According to PET-MAD-S 1.6 (machine-learned potential), TaVS<sub>5</sub> (I4mm, No. 107) has a volume per atom of 32 Å³/atom.